Simulation summary

Task: estimate the DFT-PBEsol result for monoclinic PtPd8Cu2 (C2/m, no. 12).
Answer: calculated energy band gap 0.00 eV

Q: What does HSE06+D3(BJ) give for trigonal Nb3SBr7 (P3m1, no. 156)?
A: The calculated energy band gap is 1.64 eV.